DFT results

Q: What does HSE06 hybrid DFT give for Sn5(PO4)6 (space group R-3)?
A: The calculated direct gap Eg^dir is 5.64 eV, the calculated Eg^SOC is 5.31 eV and the calculated minimum vertical band gap in the presence of SOC is 5.55 eV.

Task: estimate the r2SCAN+U result for Co3Al2Si3O12 (space group Ia-3d).
Answer: pressure coefficient of the band gap dE_g/dP 7.0 meV/GPa, calculated change in band gap per unit volumetric strain -1.32 eV, calculated V(∂Eg^dir/∂V) -1.32 eV, slope of ln(magnetic moment) vs. ln(volume) 0.00 and hydrostatic bulk modulus 188 GPa

Q: What does r2SCAN meta-GGA give for Sc7In3N2 (space group Cmmm)?
A: The second-order elastic constant C11 is 194 GPa, the second-order elastic constant C12 is 48.5 GPa, the second-order elastic constant C13 is 56.3 GPa, the second-order elastic constant C22 is 160 GPa, the second-order elastic constant C23 is 56.2 GPa and the second-order elastic constant C33 is 206 GPa.

Q: What does r2SCAN meta-GGA give for WPdB (space group Cmcm)?
A: The N_5d(EF) of W in states/(eV·W atom) is 0.71, the N_4d(EF) of Pd in states/(eV·Pd atom) is 0.26 and the N_2p(EF) of B in states/(eV·B atom) is 0.072.

Q: What does r2SCAN meta-GGA give for GdGaO3 (gadolinium orthogallate) (space group R-3c)?
A: The avg. Bader vol. (Gd) is 14.2 Å³, the avg. Bader vol. (Ga) is 6.6 Å³ and the avg. Bader vol. (O) is 11.7 Å³.

Task: estimate the r2SCAN meta-GGA result for LiNbO3-type lithium osmate (space group R3c).
Answer: electron band mass 0.57 m_0

Task: estimate the r2SCAN meta-GGA result for Ca5Pd4Pt (space group P4/mmm).
Answer: plasma energy ħω_p 3.99 eV, rms Fermi velocity ⟨v_F²⟩^(1/2) 6.96 ×10⁵ m/s, bulk resistivity × electron mean free path 22.9 ×10⁻¹⁶ Ω m², minimum plasma frequency 3.66 eV, largest principal plasma frequency 4.59 eV and ρλ along the most favorable axis 20.2 ×10⁻¹⁶ Ω m²

Q: What does r2SCAN+rVV10 give for (N2H6)(BF4)2 (space group P-1)?
A: The second-order elastic constant C44 is 13.1 GPa, the second-order elastic constant C55 is 17.6 GPa, the second-order elastic constant C66 is 17.7 GPa, the second-order elastic constant C14 is 7.5 GPa, the second-order elastic constant C15 is 3.2 GPa and the second-order elastic constant C16 is 4.9 GPa.

Task: estimate the r2SCAN meta-GGA result for Al7C3N3 (space group P63mc).
Answer: reflectance at 450 nm 19 %, reflectance at 550 nm 17 %, reflectance at 633 nm 16 % and reflectance at 650 nm 16 %

Task: estimate the r2SCAN meta-GGA result for La2Mg4CoPd (space group Amm2).
Answer: EFG Vzz (Co) -4.49 ×10²¹ V/m², ηQ(Co) 0.40, magnitude of the Co quadrupole coupling constant 45.6 MHz, highest ν_NQR(Co) 9.62 MHz, EFG Vzz (Pd) 13.1 ×10²¹ V/m² and ηQ(Pd) 0.51

Q: What does r2SCAN+rVV10 give for PbSn4S8 (space group R-3m)?
A: The calculated energy gap is 0.00 eV.

Q: What does r2SCAN meta-GGA give for Nb12RuAu3 (space group Pmmm)?
A: The lightness in the CIE L*a*b* color space is 85, the color coordinate a* is 0.00, the CIE b* is 0.00 and the CIELAB chroma is 0.00.

Task: estimate the r2SCAN+rVV10 result for Pb3SnCl8 (space group C2).
Answer: number of 6s electrons per lead atom in filled states 2.0, centre of gravity of the occupied Pb 6s states with respect to the top of the valence band -6.47 eV, number of 6p electrons per lead atom in filled states 1.2, number of 5s electrons per tin atom in filled states 1.9, centre of gravity of the occupied Sn 5s states with respect to the top of the valence band -4.33 eV and number of 5p electrons per tin atom in filled states 1.4

Task: estimate the r2SCAN meta-GGA result for Ba2FeScAsO3 (space group P4/nmm).
Answer: density-of-states mass of conduction electrons 1.5 m_0, effective density of states in the conduction band at room temperature 4.7e+19 cm⁻³, energy separation to the next conduction band of the same spin 0.03 eV, hole mass 1.6 m_0, hole density-of-states effective mass 1.9 m_0 and valence-band effective DOS at room temperature 6.7e+19 cm⁻³

Q: What does r2SCAN+rVV10 shifted to the HSE06 gap give for RbKGeS3 (space group C2/m)?
A: The refractive index along the b axis at 589 nm is 1.94, the real part of the refractive index at 589 nm with the electric field 9° off the a axis is 2.05 and the RI at 589 nm (close to the ab-plane normal) is 2.06.

Task: estimate the r2SCAN meta-GGA result for Sc2Zn3In3 (space group P-6m2).
Answer: mean Bader charge on scandium atoms 1.41 e, mean Bader charge on zinc atoms -0.42 e and mean Bader charge on indium atoms -0.52 e

Task: estimate the r2SCAN+rVV10 result for SnGeTe2 (space group R-3m).
Answer: second-order elastic constant C11 98.7 GPa, second-order elastic constant C12 16.6 GPa, second-order elastic constant C13 34.5 GPa, second-order elastic constant C33 82.2 GPa, second-order elastic constant C44 58.4 GPa and second-order elastic constant C14 24.5 GPa

Task: estimate the r2SCAN + spin-orbit coupling result for Ra2HgF6 (space group Immm).
Answer: valence-band spin splitting Δv 0.00 meV, valence-band spin-splitting strength αv 0.00 eV Å, spin splitting of the conduction band 0.00 meV and conduction-band spin-splitting coefficient α 0.00 eV Å

Q: What does r2SCAN+U give for Tl2Mn(H2P2O7)2·2H2O (space group P-1)?
A: The magnetic moment per atom is 0.16 μ_B/atom.

Task: estimate the r2SCAN+rVV10 result for K2HoErTe4 (space group P2/m).
Answer: electron mass parallel to the b-axis 0.40 m_0, electron effective mass at 2° from the a axis 0.41 m_0 and electron effective mass me* at 2° from the (001) normal 0.74 m_0

Task: estimate the r2SCAN meta-GGA result for Sc2PtSi (space group P21/m).
Answer: ε1 at 633 nm -0.86 and imaginary part of the relative permittivity at 633 nm 20

Task: estimate the r2SCAN+rVV10 result for C18H15Cl2NO3 (space group P-1).
Answer: mean Bader charge on carbon atoms 0.24 e, mean Bader charge on hydrogen atoms 0.07 e, mean Bader charge on oxygen atoms -1.18 e, mean Bader charge on nitrogen atoms -1.29 e and mean Bader charge on chlorine atoms -0.24 e

Q: What does r2SCAN meta-GGA give for Sc3PdZn8 (space group R3m)?
A: The ρ × λ (worst axis) is 20.1 ×10⁻¹⁶ Ω m².

Task: estimate the r2SCAN+rVV10 result for Ti2PTe2 (space group R-3m).
Answer: N_3d(EF) of Ti in states/(eV·Ti atom) 0.71, N_3p(EF) of P in states/(eV·P atom) 0.073, N_5s(EF) of Te in states/(eV·Te atom) 0.007 and N_5p(EF) of Te in states/(eV·Te atom) 0.20

Task: estimate the HSE06 hybrid DFT result for ThPu2N4 (space group Cmcm).
Answer: calculated energy gap for one spin direction 1.82 eV

Q: What does r2SCAN meta-GGA give for Sc2Ir3Ga (space group P-3m1)?
A: The density of states at the Fermi level is 0.040 per eV per atom.

Task: estimate the r2SCAN meta-GGA result for MgGaSn2 (space group Cmmm).
Answer: number of 4s electrons per gallium atom in filled states 1.5, centroid of the occupied Ga 4s PDOS (EF = 0) -5.07 eV, number of 4p electrons per gallium atom in filled states 1.9, centroid of the occupied Ga 4p PDOS (EF = 0) -4.20 eV, number of 5s electrons per tin atom in filled states 1.6 and centroid of the occupied Sn 5s PDOS (EF = 0) -6.83 eV

Task: estimate the r2SCAN meta-GGA result for Zr2Co3Cu4 (space group Fmmm).
Answer: E_f -0.22 eV/atom

Task: estimate the r2SCAN+rVV10 result for tin-119 Mössbauer spectra of SnH2F4 (space group Cc).
Answer: isomer shift (IS) at the Sn site relative to CaSnO3 or SnO2 3.77 mm/s, QS(Sn) 1.97 mm/s, EFG Vzz (Sn) -23.2 ×10²¹ V/m² and ηQ(Sn) 0.37

Task: estimate the r2SCAN meta-GGA result for Cu2MoO5 (space group C2/m).
Answer: magnetic moment per atom 0.00 μ_B/atom

Task: estimate the r2SCAN+rVV10 result for C11H12O3 (space group P21).
Answer: mean Bader charge on carbon atoms 0.27 e, mean Bader charge on hydrogen atoms 0.05 e and mean Bader charge on oxygen atoms -1.19 e

Task: estimate the r2SCAN meta-GGA result for HfRhIr (space group P63/mmc).
Answer: density of states at the Fermi level 0.58 per eV per atom